uncovered cubic TaN(100) in a distorted form, HfCl4 adsorbed on a full inhibitor layer of bis(dimethylamino)dimethylsilane (bound by SiMe2(NMe2)2 → SiC4H12N* + C2H6N*; 1.3 per nm²), 1.54 nm² cell by transition-state theory on optB88-vdW//r2SCAN+rVV10 (remark: not checked against measurements; its electronic state is in doubt; the ideal slab's distortion is peculiar to this cell; with estimated vibrations) -> Arrhenius activation energy E_a,des for desorption of the intact molecule, T = 250 °C 1.41 eV, log10(k_des/s⁻¹) for molecular desorption at 150 °C 1.2, log10(k_des/s⁻¹) for molecular desorption at 250 °C 4.4, log10(k_des/s⁻¹) for molecular desorption at 350 °C 6.6
bare C54-TiSi2(001) slab, MoO2Cl2 adsorbed on a full inhibitor layer of bis(dimethylamino)dimethylsilane (bound by SiMe2(NMe2)2 → SiC4H12N* + C2H6N*; 1.3 per nm²), 1.57 nm² cell by transition-state theory on r2SCAN+rVV10 (remark: not checked against measurements; the slab has a lower form; with estimated vibrations) -> Arrhenius activation energy E_a,des for desorption of the intact molecule, T = 400 °C 4.85 eV, log10 of the prefactor of molecular desorption in s⁻¹ at 400 °C 17.9, log10(k_des/s⁻¹) for molecular desorption at 250 °C -28.9, log10(k_des/s⁻¹) for molecular desorption at 400 °C -18.4, log10(k_des/s⁻¹) for molecular desorption at 550 °C -11.8
bare a-HfO2, methoxo(methyl)bis(methylcyclopentadienyl)hafnium adsorbed, 1.19 nm² cell by transition-state theory on HSE06-D3(BJ)//r2SCAN+rVV10 (remark: not checked against measurements; crowded by its periodic images; one patch of a glass that a learned potential made; the adsorbed molecule has a nearly broken bond) -> Arrhenius activation energy E_a,des for desorption of the intact molecule, T = 250 °C 2.96 eV, log10(k_des/s⁻¹) for molecular desorption at 150 °C -14.9, log10(k_des/s⁻¹) for molecular desorption at 250 °C -8.2, log10(k_des/s⁻¹) for molecular desorption at 350 °C -3.6, log10(k_des/s⁻¹) for molecular desorption at 450 °C -0.3
clean Cu(111) surface, TiI4 adsorbed, 0.88 nm² cell by transition-state theory on optB88-vdW//r2SCAN+rVV10 (remark: not checked against measurements) -> Arrhenius activation energy E_a,des for desorption of the intact molecule, T = 250 °C 2.10 eV, log10(k_des/s⁻¹) for molecular desorption at 150 °C -8.1, log10(k_des/s⁻¹) for molecular desorption at 250 °C -3.3, log10(k_des/s⁻¹) for molecular desorption at 350 °C -0.1, log10(k_des/s⁻¹) for molecular desorption at 450 °C 2.3
dehydrated surface of amorphous SiO2 bearing strained, exposed Si centers and 1.4 free OH groups per square nanometer, bis(ethylbenzene)molybdenum adsorbed, 1.45 nm² cell by transition-state theory on optB88-vdW//r2SCAN+rVV10 (remark: not checked against measurements; one patch of a glass that a learned potential made; the slab has a lower form) -> Arrhenius activation energy E_a,des for desorption of the intact molecule, T = 250 °C 1.20 eV, log10(k_des/s⁻¹) for molecular desorption at 150 °C 4.7, log10(k_des/s⁻¹) for molecular desorption at 250 °C 7.5, log10(k_des/s⁻¹) for molecular desorption at 350 °C 9.3, log10(k_des/s⁻¹) for molecular desorption at 450 °C 10.6
Ru(0001) with 1 ML of H in fcc hollow sites, MoF6 adsorbed, 1.01 nm² cell by transition-state theory on optB88-vdW//r2SCAN+rVV10 (remark: not checked against measurements; a structure isn't fully relaxed; another reaction may be faster) -> Arrhenius activation energy E_a,des for desorption of the intact molecule, T = 250 °C 0.52 eV, log10(k_des/s⁻¹) for molecular desorption at 150 °C 8.8, log10(k_des/s⁻¹) for molecular desorption at 250 °C 10.0, log10(k_des/s⁻¹) for molecular desorption at 350 °C 10.8, log10(k_des/s⁻¹) for molecular desorption at 450 °C 11.4
TiN(100) (clean surface), RuO4 adsorbed on a full inhibitor layer of methanethiol (bound by MeSH → CH3S* + ½ H2; 6.2 per nm²), 1.78 nm² cell by transition-state theory on optB88-vdW//r2SCAN+rVV10 (remark: not checked against measurements; with estimated vibrations) -> Arrhenius activation energy E_a,des for desorption of the intact molecule, T = 250 °C 1.76 eV, log10(k_des/s⁻¹) for molecular desorption at 150 °C -3.2, log10(k_des/s⁻¹) for molecular desorption at 250 °C 0.8, log10(k_des/s⁻¹) for molecular desorption at 350 °C 3.6
bare W(110), MoF6 adsorbed on a full inhibitor layer of ethanol (bound by EtOH → C2H5O* + ½ H2; 6.7 per nm²), less one molecule per cell,, 1.48 nm² cell by transition-state theory on r2SCAN+rVV10 (remark: not checked against measurements; each molecule is taken to wait as the bound ion; the adsorbed precursor is ionized, so this holds only at about one per cell; the reference layer relaxed to a lower form; with estimated vibrations) -> Arrhenius activation energy E_a,des for desorption of the intact molecule, T = 400 °C 1.94 eV, log10 of the prefactor of molecular desorption in s⁻¹ at 400 °C 15.3, log10(k_des/s⁻¹) for molecular desorption at 250 °C -3.4, log10(k_des/s⁻¹) for molecular desorption at 400 °C 0.8, log10(k_des/s⁻¹) for molecular desorption at 550 °C 3.4
Ru(0001) surface covered by disordered RuO2 with 3.8 OH/nm² (Ru native-oxide model), bis(ethylcyclopentadienyl)ruthenium adsorbed, 1.57 nm² cell by transition-state theory on r2SCAN+rVV10 (remark: not checked against measurements; one patch of a glass that a learned potential made) -> Arrhenius activation energy E_a,des for desorption of the intact molecule, T = 250 °C 1.18 eV, log10 of the prefactor of molecular desorption in s⁻¹ at 250 °C 17.4, log10(k_des/s⁻¹) for molecular desorption at 150 °C 3.3, log10(k_des/s⁻¹) for molecular desorption at 250 °C 6.0, log10(k_des/s⁻¹) for molecular desorption at 350 °C 7.8, log10(k_des/s⁻¹) for molecular desorption at 450 °C 9.1
amorphous Al2O3 with 7.2 OH per nm², MoCl5 adsorbed on a full inhibitor layer of benzoic acid (bound by PhCOOH + OH* → C7H5O2* + H2O; 4.5 per nm²), less one molecule per cell,, 1.11 nm² cell by transition-state theory on r2SCAN+rVV10 (remark: not checked against measurements; one patch of a glass that a learned potential made; the slab has a lower form; with estimated vibrations) -> Arrhenius activation energy E_a,des for desorption of the intact molecule, T = 400 °C 0.62 eV, log10 of the prefactor of molecular desorption in s⁻¹ at 400 °C 16.5, log10(k_des/s⁻¹) for molecular desorption at 250 °C 10.5, log10(k_des/s⁻¹) for molecular desorption at 400 °C 11.9, log10(k_des/s⁻¹) for molecular desorption at 550 °C 12.7
amorphous MoO3 surface bearing 4.1 OH groups per square nanometer, a model of the native oxide on Mo metal, bis(ethylcyclopentadienyl)ruthenium adsorbed on a full inhibitor layer of (dimethylamino)trimethylsilane (bound by SiMe3(NMe2) + H* → SiC3H9* + C2H7N; 2.7 per nm²), less one molecule per cell,, 1.46 nm² cell by transition-state theory on optB88-vdW//r2SCAN+rVV10 (remark: not checked against measurements; one patch of a glass that a learned potential made; with estimated vibrations) -> Arrhenius activation energy E_a,des for desorption of the intact molecule, T = 250 °C 1.40 eV, log10(k_des/s⁻¹) for molecular desorption at 150 °C 1.5, log10(k_des/s⁻¹) for molecular desorption at 250 °C 4.7, log10(k_des/s⁻¹) for molecular desorption at 350 °C 6.9
wurtzite ZnO(0001) surface hydroxylated with 5.6 OH/nm² at bridging sites, MoCl5 adsorbed on a full inhibitor layer of aniline (bound by aniline + OH* → C6H6N* + H2O; 4.9 per nm²), 1.44 nm² cell by transition-state theory on optB88-vdW//r2SCAN+rVV10 (remark: not checked against measurements; the adsorbed precursor is ionized, so this holds only at about one per cell; the polar slab has an unscreened field; with estimated vibrations) -> Arrhenius activation energy E_a,des for desorption of the intact molecule, T = 400 °C 0.88 eV, log10(k_des/s⁻¹) for molecular desorption at 250 °C 8.0, log10(k_des/s⁻¹) for molecular desorption at 400 °C 9.9, log10(k_des/s⁻¹) for molecular desorption at 550 °C 11.1
amorphous Ta2O5 surface bearing 4.7 OH groups per nm², MoCl5 adsorbed on a full inhibitor layer of butanethiol (bound by BuSH + OH* → C4H9S* + H2O; 3.1 per nm²), less one molecule per cell,, 1.27 nm² cell by transition-state theory on optB88-vdW//r2SCAN+rVV10 (remark: not checked against measurements; one patch of a glass that a learned potential made; the slab has a lower form; with estimated vibrations) -> Arrhenius activation energy E_a,des for desorption of the intact molecule, T = 400 °C 1.47 eV, log10(k_des/s⁻¹) for molecular desorption at 250 °C 3.1, log10(k_des/s⁻¹) for molecular desorption at 400 °C 6.3, log10(k_des/s⁻¹) for molecular desorption at 550 °C 8.3
amorphous InGaZnO4 with 6.9 OH per nm², bis(ethylbenzene)molybdenum adsorbed, 1.16 nm² cell by transition-state theory on rev-vdW-DF2//r2SCAN+rVV10 (remark: not checked against measurements; an electron probably moves on adsorption; one patch of a glass that a learned potential made; the slab has a lower form) -> Arrhenius activation energy E_a,des for desorption of the intact molecule, T = 250 °C 1.12 eV, log10(k_des/s⁻¹) for molecular desorption at 150 °C 4.8, log10(k_des/s⁻¹) for molecular desorption at 250 °C 7.4, log10(k_des/s⁻¹) for molecular desorption at 350 °C 9.1, log10(k_des/s⁻¹) for molecular desorption at 450 °C 10.3
a-WO3 with 4.1 OH/nm² (W native oxide model), (2,4-dimethylpentadienyl)(ethylcyclopentadienyl)ruthenium adsorbed, 1.46 nm² cell by transition-state theory on HSE06-D3(BJ)//r2SCAN+rVV10 (remark: not checked against measurements; one patch of a glass that a learned potential made) -> Arrhenius activation energy E_a,des for desorption of the intact molecule, T = 250 °C 1.06 eV, log10(k_des/s⁻¹) for molecular desorption at 150 °C 5.7, log10(k_des/s⁻¹) for molecular desorption at 250 °C 8.2, log10(k_des/s⁻¹) for molecular desorption at 350 °C 9.8, log10(k_des/s⁻¹) for molecular desorption at 450 °C 11.0
amorphous Si2N2O with surface coverages of 1.7 nm⁻² for NH2, 3.4 nm⁻² for OH and 3.4 nm⁻² for NH, tricarbonyl(2,3-dimethylbutadiene)ruthenium adsorbed, 1.18 nm² cell by transition-state theory on HSE06-D3(BJ)//r2SCAN+rVV10 (remark: not checked against measurements; one patch of a glass that a learned potential made; the slab has a lower form) -> Arrhenius activation energy E_a,des for desorption of the intact molecule, T = 250 °C 0.77 eV, log10(k_des/s⁻¹) for molecular desorption at 150 °C 9.5, log10(k_des/s⁻¹) for molecular desorption at 250 °C 11.3, log10(k_des/s⁻¹) for molecular desorption at 350 °C 12.5